Zr-Ir-Rh-Zn compound Zr₃IrRh₂Zn₃ (space group P6̄2m)
functional: PET-OMAD-S (machine-learned potential)
Voigt–Reuss–Hill shear modulus: 46.89 GPa
Hill-averaged Young's modulus: 127.3 GPa
elastic stiffness c11: 228.9 GPa
elastic stiffness c12: 134.9 GPa
elastic stiffness c13: 129.0 GPa
elastic stiffness c33: 150.2 GPa

AsNO (space group Cc)
functional: MACE-MPA-0 (machine-learned potential)
Voigt–Reuss–Hill shear modulus: 18.66 GPa
Hill-averaged Young's modulus: 45.28 GPa
isotropic Poisson ratio (VRH): 0.213
longitudinal sound speed in the polycrystalline material: 3.770 km s⁻¹
isotropic aggregate VS: 2.276 km s⁻¹
Debye temperature ΘD from the average sound velocity: 296.5 K

RbKCu2H4 (space group F-43m)
functional: DFT (PBEsol)
remark: doubtful: the cell's symmetry or starting geometry may have kept it from a lower structure
Voigt–Reuss–Hill shear modulus: 23.45 GPa
Hill-averaged Young's modulus: 59.23 GPa

calcium disulphide (space group Immm)
functional: DFT (r2SCAN)
Voigt–Reuss–Hill shear modulus: 15.18 GPa
Hill-averaged Young's modulus: 41.32 GPa
isotropic Poisson ratio (VRH): 0.361
longitudinal sound speed in the polycrystalline material: 5.325 km s⁻¹
isotropic aggregate VS: 2.487 km s⁻¹
Debye temperature ΘD from the average sound velocity: 291.1 K

SnGe₃SSe₃ (space group Pm)
functional: SevenNet-l3i5 (machine-learned potential)
remark: doubtful: the cell is unstable against strain in DFT
Voigt–Reuss–Hill shear modulus: 13.64 GPa
Hill-averaged Young's modulus: 35.88 GPa
isotropic Poisson ratio (VRH): 0.315
longitudinal sound speed in the polycrystalline material: 3.170 km s⁻¹
isotropic aggregate VS: 1.646 km s⁻¹
Debye temperature ΘD from the average sound velocity: 187.7 K

Mg₂Zn₄GeO₈ (space group I4/mmm)
functional: rigid-ion Morse (force field)
Voigt–Reuss–Hill shear modulus: 90.69 GPa
Hill-averaged Young's modulus: 228.0 GPa
maximum zone-centre vibrational frequency of the computational cell: 820.1 cm^-1
ΔH_mix relative to Mg₆GeO₈ (Fm3̄m) and Zn₆GeO₈ (Fm3̄m): 2.174 meV/atom
isotropic Poisson ratio (VRH): 0.257
longitudinal sound speed in the polycrystalline material: 6.952 km s⁻¹

Y₂CSe (space group R3̄m)
functional: PET-OMat-S (machine-learned potential)
Voigt–Reuss–Hill shear modulus: 66.64 GPa
Hill-averaged Young's modulus: 161.5 GPa
isotropic Poisson ratio (VRH): 0.212
longitudinal sound speed in the polycrystalline material: 5.747 km s⁻¹
isotropic aggregate VS: 3.475 km s⁻¹
Debye temperature ΘD from the average sound velocity: 419.8 K

SrPd2Al (space group P63/mmc)
functional: PET-OMAD-S (machine-learned potential)
Voigt–Reuss–Hill shear modulus: 26.86 GPa
Hill-averaged Young's modulus: 69.76 GPa
elastic stiffness c11: 123.6 GPa
elastic stiffness c12: 58.70 GPa
elastic stiffness c13: 30.61 GPa
elastic stiffness c33: 68.18 GPa